DFT results

ωB97X-D3(BJ) gives gaseous AlH(nBu)⁻ (singlet, anion of: butylhydridoaluminium) a center-to-ligand Al-H separation of 1.701 Å, a center-to-ligand Al-C separation of 2.053 Å and an angle between the Al–C and Al–H bonds of 95 deg.
a collision-limit estimate on r2SCAN-D4//PBE0-D3(BJ) predicts that the gas-phase reaction AuCl(NH3) → AuCl + NH3 (remark: not checked against measurements) has a maximum possible log10 k∞ at 200 °C, k∞ in s⁻¹ of -4.5, a maximum possible log10 k∞ at 300 °C, k∞ in s⁻¹ of -0.7 and a maximum possible log10 k∞ at 400 °C, k∞ in s⁻¹ of 2.0.
PBEsol ΔSCF on r2SCAN+rVV10 geometries gives an Al atom (bonded to 3 C, and to O of the surface) of intact adsorbed AlMe3 on fully oxygen-covered TiN(111), with the O adatoms extending the N sublattice and a third of them carrying H (areal coverage of 1.08 per square nanometer) (remark: not checked against measurements; an idealized termination) a core-level Al 2p3/2 binding-energy shift (relative to Al bonded to 3 C in gaseous AlMe3, after adding the adsorbate-free surface's work function) of -3.18 eV.
B3LYP-D4/C-PCM predicts that the intermediate in the aqueous cleavage of the Ga-P bond of Ga(OH)2(H2O)-PH2 (a cluster model of GaP) by acid hydrolysis with H3O⁺ (2 further explicit waters, etchant at 1 mol/L, hydrolysis; at this point: with the bond whole and no new group other than water on the metal) (remark: a structure keeps a stray imaginary mode) has a gallium–phosphorus separation along the bond to the leaving group of 2.416 Å.
transition-state theory on ωB97M(2)//ωB97M-V gives the gas-phase reaction Se(NMe2)2 + H2O → Se(NMe2)(OH) + HNMe2 (remark: not checked against measurements; the barrier from the reactants' complex may be much higher) a log10 of the pseudo-first-order rate constant in s⁻¹ at 100 Pa of co-reactant and 200 °C of -13.2, a log10 of the pseudo-first-order rate constant in s⁻¹ at 100 Pa of co-reactant and 300 °C of -10.4 and a log10 of the pseudo-first-order rate constant in s⁻¹ at 100 Pa of co-reactant and 400 °C of -8.4.
r2SCAN+rVV10 predicts that an M-phase (P21/c) HfO<sub>2</sub> (-111) film with 6 layers of metal ions and vacuum on both sides (nothing adsorbed on either face) (remark: not checked against measurements) has a surface energy per unit area (mean of both faces) of 1.50 J m⁻², a ΔE vs. bulk monoclinic (P21/c) of 340.8 meV per cation and a magnitude of the vacuum potential step across the slab of 0.00 eV.
r2SCAN+rVV10 gives the etch step *ZrF4 + HCl(g) → *ZrF4-Cl + H (on 1 O) (HCl splitting its H-Cl bond) on fluorinated monoclinic ZrO2(-111), with 18.0 F per nm² (at a site with one Zr that starts bonded to O at 1.97, O at 1.99, O at 2.24, F at 2.02, F at 2.07, F at 2.16 and F at 2.36 Å, 1.33 nm² cell) (remark: the saddle may be that of another motion; the surface is metastable, as it has a lower form) a change in outward dipole moment per cell from the initial surface to the transition state of -0.07 e Å.
HSE gives PtHg<sub>2</sub> in P4/mmm, #123 (crystal structure from r2SCAN) (remark: the lattice has imaginary phonons at 295 K in one or more functionals) an average Fermi velocity of 13.1 ×10⁵ m/s.